Simulation summary

a-In–Ga–Zn–O with cation ratio In:Ga:Zn = 5:1:6, O atom (neighbours Zn at 1.90 Å (which has 3 O), In at 2.18 Å (5 O), In at 2.20 Å (5 O), In at 2.39 Å (6 O); 2.73 Å from the defect) at interstitial H (charge 0; as H on metal; nearest metals Zn at 1.7 Å, Zn at 1.8 Å, Ga at 2.9 Å, In at 3.0 Å and Zn at 3.1 Å) / LAK on r2SCAN geometries (remark: a learned potential made the glass; the structure isn't a minimum in HSE06; this form is never the stable one in HSE06) / net s spin on the atom (in its PAW sphere) 0.001 electrons / net p spin on the atom (in its PAW sphere) 0.070 electrons